Compound & Symmetry & Functional & Shear modulus [GPa] & E-modulus [GPa] & experiment \\
\hline
Al2VO4 & Imma, orthorhombic & DFT-r2SCAN & 110 & 283 & - \\
MgZnAl4O8 & R-3m, rhombohedral & DFT-r2SCAN & 109 & 277 & - \\
Sr2MgGeO5 & Ima2, orthorhombic & DFT-r2SCAN & 55 & 139 & - \\
CuP2O6 & C2/c & r2SCAN+U+rVV10 & 30 & 75 & - \\
Bi6Te2S & P-3m1, trigonal & r2SCAN+rVV10 & 19 & 47 & - \\
Mg3Ni3Al2 & R-3m, rhombohedral & DFT-r2SCAN & 58 & 147 & - \\
WRe4C3 & P-6m2, hexagonal & DFT-r2SCAN & 287 & 700 & - \\
Ba2Ta5O9 & P4/mmm, tetragonal & DFT-r2SCAN & 126 & 315 & - \\
Ta2VSe2S4 & Cm, monoclinic & r2SCAN+rVV10 & 28 & 71 & - \\
sodium disilicate & Pbam, orthorhombic & DFT-r2SCAN & 37 & 90 & Na2Si2O5 (amorphous): shear modulus = 22.9 GPa, Young's modulus = 60.3 GPa \\
Ir3CuSn4 & Pmn2_1, orthorhombic & DFT-r2SCAN & 52 & 139 & - \\
Ta8Pt2C7 & P-3m1, trigonal & DFT-PBEsol & 138 & 361 & - \\